First-principles data

## ZrAsPS6 (space group Pm)
PET-OMAD-S (machine-learned potential) results
ΔH_f: -0.59 eV/atom

## antifluorite dirubidium selenide(110) slab, 5.7-Å-thick slab
PBE0@PBE results
electron affinity: 1.12 eV